With r2SCAN meta-GGA, we obtain for La$_2$YMg$_2$ in Cmmm a mean atoms-in-molecules (AIM) charge on La of 0.26 e, a mean atoms-in-molecules (AIM) charge on Y of 0.97 e and a mean atoms-in-molecules (AIM) charge on Mg of -0.75 e.